First-principles data

r2SCAN+D4 run on AsTeSe2 in P1 finished: vacuum level offset ΔE_vac between the two sides of an isolated layer = 0.56 eV
r2SCAN+D4 run on tungsten nitride trichloride in P-1 finished: vacuum level offset ΔE_vac between the two sides of an isolated layer = 0.00 eV